Simulation summary

1. K3NbSe2Te2 (Fmm2): PBEsol+D3(BJ) calculated min. direct gap 1.123 eV
2. F6 In1 K1 Li2 (R-3, rhombohedral): evGW0@r²SCAN calculated min. direct gap 10.43 eV
3. Ba2CoPtN (P4/mmm): LDA density of states within about 0.4 eV of the Fermi energy 0.551 states/eV per atom, maximum spin magnetic moment on a single atom 0.546 μB
4. Au2 In1 Mn1 (Pmmm, orthorhombic): PBEsol ΔEf -0.05 eV per atom
5. RbNa2Bi (Fm-3m): r²SCAN atomic volume 32.1 Å3/atom
6. Hf1 Mn1 Sb1 (P4/nmm, tetragonal), fixed TiMnSb cell: r²SCAN+rVV10 density of states within about 0.2 eV of the Fermi energy 0.535 states/eV per atom
7. FeGa2Al6 (P-62m): r²SCAN ΔEf -0.05 eV per atom
8. Pd1 Ta4 (I4/m, tetragonal), at 2.5 gigapascals: HSE06 atomic volume 17.3 Å3/atom